Computed values

r²SCAN with a full core hole gives a hydroxyl's O at interstitial H (charge +1) in non-crystalline InGaZnO₄ (remark: such values missed their lab check; a learned potential made the glass; some sites aren't minima in HSE06; some sites include a lasting rearrangement of the glass) a shift in the centre of gravity of the O K-edge absorption with respect to the same atom in the absence of the defect, mean across 66 sites of 0.87 eV, a lowest value over 66 sites of the oxygen K-edge X-ray absorption centroid shift, referenced to the same atom without the defect of 0.40 eV, a defect-induced shift of the O K-edge XAS centroid for the same atom (highest of 66 sites) of 1.43 eV and an O K-edge XAS centroid shift std. dev. (1σ, 66 sites) of 0.19 eV.